formula  symmetry  case  functional  enthalpy of formation [eV/atom]  measured
N15Nb4O4Ti13  P-3m1  treated as non-magnetic  r2SCAN meta-GGA  -1.9  -
Tl2HfF6  C2/m  -  r2SCAN meta-GGA  -3.1  -
RhTaO4 (rhodium tantalum oxide)  I41md  -  r²SCAN+rVV10  -2.2  -
MgPtMoO6 (magnesium platinum molybdenum oxide)  P-421m  -  r2SCAN meta-GGA  -1.8  -
In4Mg4SiTe12  C2  -  r²SCAN+rVV10  -0.6  -
LaSi2  P6/mmm  -  r²SCAN+rVV10  -0.7  LaSi2 (I41/amd): formation enthalpy = -183 kJ/mol (298 K)
O6SbSrTa  P312  -  HSE06 hybrid DFT  -2.5  -
Pb2Te3 (lead telluride)  C2/c  -  r²SCAN+rVV10  -0.3  -
V5PtZn2 intermetallic  P-4m2  -  r2SCAN meta-GGA  -0.2  -
AuZn16Ge8Si8As31  P1  -  r²SCANh  -0.2  -
FeNi2Zn intermetallic  Fm-3m  -  r2SCAN meta-GGA  -0.1  -
Cu2N2Se2ThU  Pmma  -  HSE06 hybrid DFT  -1.4  -
CsNi2B2  Cmcm  -  r2SCAN meta-GGA  -0.2  -
GeSi3TiZr  Pmma  -  r2SCAN meta-GGA  -0.6  -
LuAlTe3  Pnnm  -  HSE06+D3  -1.0  -
CuAuTe3 (copper gold telluride)  P3m1  -  r²SCAN+rVV10  0.0  -
BiGaO4 (bismuth gallium oxide)  Cmmm  -  r2SCAN meta-GGA  -1.3  -
LiBiO2(OH)2  P21/c  -  r²SCAN+D4  -1.3  -
Ti2TcFe intermetallic  P4/mmm  -  r2SCAN meta-GGA  -0.4  -
B3Ba2CaN6NaSr  C2/m  -  HSE06 hybrid DFT  -1.0  -
olivine-type InLiO4Si  -  -  HSE06 hybrid DFT  -2.4  -
PtAuGaSi (platinum gold gallium silicide)  Pmn21  -  r2SCAN meta-GGA  -0.4  -
Al8Cl8O7  Cmm2  -  rev-vdW-DF2  -2.4  -
Bi4Nb10O36TcTe  P1  -  r2SCAN meta-GGA  -2.4  -